According to r2SCAN+rVV10, a freestanding sheet of ZrSSe in P2/m, monoclinic (4 layers) has a computed direct gap Eg,dir of 0.908 eV. At the GW (G₀W₀@r2SCAN) level, the (010) surface of Ba2GeNAs in P21/m (6.3 Å film) shows a computed direct gap Eg,dir of 1.538 eV.